Task: estimate the B2GP-PLYP-D3(BJ)//ωB97X-D3(BJ) result for gaseous SiH3(SiMe3) (name: (trimethylsilyl)silane).
Answer: VIE 9.47 eV and IE_ad 8.48 eV